PET-OMat-S (machine-learned potential) gives chalcopyrite AlCuSe2 (+2.25% uniaxial strain along [110]) a lowest optical phonon at the zone centre (negative if imaginary) of 53.78 cm⁻¹.
r²SCAN gives CuLiNaPS4 (I-4, no. 82) (+0.8% biaxial strain in the (001) plane) a lattice constant a of 6.049 Å, a lattice constant c of 8.575 Å, a density of 2.675 g/cm³, a mean distance to the nearest neighbour of 2.240 Å, a shortest distance from Li to its first shell of neighbours of 2.479 Å and a longest distance from Li to its first shell of neighbours of 2.479 Å.
PET-OMAD-S (machine-learned potential) predicts that CuAuBa2 (R3m, no. 160) (+2.4% uniaxial strain along [1-100], other dimensions held) has a lowest optical phonon at the zone centre (negative if imaginary) of 48.26 cm⁻¹.
HSE predicts that MoVGe4 (C2/m, no. 12) has a volume of 14.6 Å³/atom.
PET-OMat-S+D3(BJ) (machine-learned potential) gives Sr2H4SeS3 (Cm, no. 8) (-3% uniaxial strain along [001]) an energy relative to the unstrained cell of 0.980 meV/atom and a uniaxial stress, positive in tension of -0.459 GPa.
vdW-DF-C09 gives SrZn2P2 (P-3m1) a volume of 20.2 Å³/atom.
TASK predicts that ScBr2I (C2/m, no. 12) has a hole mass (harmonic mean over directions) of 0.349 m_e.
r²SCAN gives In2Li2STe3 (C2, no. 5) a hole mass (harmonic mean over directions) of 0.417 m_e.
r2SCAN+D3(BJ) predicts that SnHf2S2Se4 (P3m1, no. 156) (-1% uniaxial strain along [11-20]) has a lattice constant a of 3.726 Å, a lattice constant c of 18.39 Å, a density of 6.468 g/cm³, a mean distance to the nearest neighbour of 2.619 Å, a shortest distance from Se to its first shell of neighbours of 2.655 Å and a longest distance from Se to its first shell of neighbours of 2.684 Å.
r²SCAN gives MoNbTiP3 (R3, no. 146) a density of 5.995 g/cm³, a mean distance to the nearest neighbour of 2.488 Å, a lattice constant a of 5.686 Å, a lattice constant c of 9.784 Å and a mean distance from the Ti site to its 6 nearest neighbours of 2.497 Å.
GGA-PBEsol predicts that Zn8PdNi3 (Pm-3m, no. 221) (remark: without LO-TO splitting) has a highest zone-center phonon frequency of 242 cm-1.
HSEsol gives Sr2InSi (Amm2) a transverse speed of sound in a polycrystal of 2.633 km/s and an elastic Debye temperature of 275.0 K.